Simulation summary

We ran PBEsol on V_Pt[0] (next to 3 Pt) in hexagonal La2Pt3Sn intermetallic (No. 194) (supercell size: 36 atoms) and found that its density of states within about 0.4 eV of the Fermi level is 0.663 states/eV per atom.
We ran SOGGA on a (110) film of MnCoPtGa (about 8 Å thick) and found that its density of states within about 0.2 eV of the Fermi level is 0.618 states/eV per atom, its spin polarisation near the Fermi level is -10.25 % and its largest spin moment on one atom is 3.690 μB.
When cubic yttrium carbide (Y2C) (No. 227) is calculated with HSE06 (remark: doubtful: it includes the strain energy of another functional's geometry), the formation energy is -0.41 eV per atom.
We ran r2SCAN on In_Hf in a sheet of HfSHBr (1/9 substitution) and found that its lattice constant a is 3.546 Å, its height between the outermost atoms is 3.720 Å, its mean distance from the doped site to its 3 nearest neighbours is 2.396 Å and its change in area per atom is 1.327 %.
When hexagonal radium oxide (RaO) (No. 194) is calculated with PET-MAD-S 1.6 (machine-learned potential), the volume is 22.6 Å³ per atom.
When the (010) surface of monoclinic Ti3Mo5 intermetallic (No. 12) (film 9.0 angstroms in thickness) is calculated with HSE06 (remark: doubtful: it includes the strain energy of another functional's geometry), the surface energy is 2.59 J/m².
We ran PBEsol on S_O in double perovskite TaAlSr2O6 (16.7% S-doped) and found that its calculated widest gap near the Fermi level is 3.573 eV and its calculated gap between filled and empty levels is 3.573 eV.
We ran LDA on a two-dimensional structure of tetragonal magnesium tin oxide (MgSn3O4) (No. 107) (N = 2 layers) (remark: doubtful) and found that its work function is 2.68 eV.
We ran PBEsol on cubic lithium magnesium bismuth arsenide (Li4Mg4BiAs3) (No. 215) and found that its density is 3.706 g/cm³, its mean distance to the nearest neighbour is 2.708 Å, its lattice constant a is 6.303 Å, its mean distance from As to its 8 nearest neighbours is 2.705 Å and its mean distance from Bi to its 8 nearest neighbours is 2.806 Å.
We ran HSE06 on trigonal lanthanum copper indium oxide (LaCu2InO4) (No. 164) and found that its calculated smallest direct gap is 2.377 eV.
We ran MACE-MPA-0 (machine-learned potential) on tetragonal PbSnZnRh4Fe (No. 119) and found that its bulk modulus is 160 GPa.
When Ti_Ca in tetragonal CaPd6Bi intermetallic (No. 123) (1/4 substitution) is calculated with MS-B86bl (remark: doubtful: it includes the strain energy of another functional's geometry), the substitution energy is -1.13 eV.
We ran PET-MAD-S 1.6+D3(BJ) (machine-learned potential) on monoclinic Sc3LuC2F4 (No. 8) (remark: doubtful: it relaxed to a cell whose proportions differ from the given one's by over 8%) and found that its bulk modulus is 89 GPa.
When the (100) surface of orthorhombic lanthanum copper sulfide (LaCuS2) (No. 62) (film 21.5 angstroms in thickness) is calculated with HLE16, the ionization energy is 6.79 eV.
In the lab, bulk Ti2InN (Cr2AlC type, P63/mmc) shows a band gap of 0 eV (a metal, no gap). We ran HSE06 on the (10-10) surface of hexagonal titanium indium nitride (Ti2InN) (No. 194) (film 13.2 angstroms in thickness) and found that its calculated band gap is 0.00 eV.
When tetragonal Pd10ZnCuBi2 intermetallic (No. 139) is calculated with PBEsol, the formation energy is -0.19 eV per atom.
We ran PET-OMat-S (machine-learned potential) on monoclinic CaAuInGa intermetallic (No. 12) and found that its formation energy is -0.57 eV per atom.
When monoclinic La6NSe3S2(010) (No. 12) (film 18.4 angstroms in thickness) is calculated with WC, the density of states within about 0.2 eV of the Fermi level is 0.505 states/eV per atom.
When Nb_Ca in fluorite CaF2 (12.5% Nb-doped) is calculated with r2SCAN (remark: doubtful: a missing or small moment may come from starting with too little spin, or none), the net spin moment of the cell is 1 μB and the largest spin moment on one atom is 0.694 μB.
When V_Na[0] (site 1 of 2) in monoclinic sodium cadmium lead oxide (Na2CdPbO4) (No. 10) (32-atom supercell, referenced to the pure elements) is calculated with PET-OMat-S (machine-learned potential), the formation energy is 3.66 eV.
We ran HSE06 on Pb_i[0] in trigonal ordered PbSn2Se2.5Te0.5 (No. 156) (36-atom supercell, referenced to the pure elements) (remark: doubtful: it includes the strain energy of another functional's geometry) and found that its formation energy is 1.93 eV.
We ran HSE06 on V_C[0] (next to 3 Ta and 3 Y) in triclinic yttrium tantalum carbide (Y2Ta2C3) (No. 2) (supercell size: 35 atoms) and found that its density of states within about 0.4 eV of the Fermi level is 0.337 states/eV per atom.
When orthorhombic Ti2NbIn intermetallic (No. 63) is calculated with PBEsol, the lowest optical phonon at the zone centre (negative if imaginary) is 72.86 cm⁻¹.
When monoclinic ZrSe2I2 (No. 12) is calculated with r²SCAN+D3(BJ), the volume is 32.7 Å³ per atom.
When triclinic KHSe3 (No. 2) is calculated with r2SCAN, the calculated smallest direct gap is 1.177 eV.
When a neutral In vacancy in Sr2InSbO6 (P21/c) (40-atom cell, from the pure elements) is calculated with MACE-MPA-0 (machine-learned potential), the formation energy is 6.91 eV.
When Ga substituting for Cu in Pd6AuCu2Sn3 (Pmmm) (25% Ga) is calculated with HSEsol, the density of states within about 0.4 eV of the Fermi level is 0.318 states/eV per atom.
When the (100) surface of tetragonal thallium indium fluoride (TlInF3) (No. 139) (film 6.5 angstroms in thickness) is calculated with HSE06, the surface energy is 0.26 J/m².
We ran r2SCAN on tetragonal ordered Mg3Ga0.5Al0.5 (No. 123) (remark: doubtful) and found that its density of states within about 0.4 eV of the Fermi level is 0.350 states/eV per atom.
When a (110) film of MgSc3In2 (about 8 Å thick, with Ga for the outermost In) is calculated with HSE06, the calculated band gap is 0.00 eV.
When monoclinic Au2Ag3In2 intermetallic (No. 12) is calculated with r2SCAN, the volume is 18.8 Å³ per atom.
We ran PBEsol on monoclinic potassium lithium hafnium selenide (K2Li2HfSe4) (No. 12) and found that its lowest optical phonon at the zone centre (negative if imaginary) is 55.46 cm⁻¹.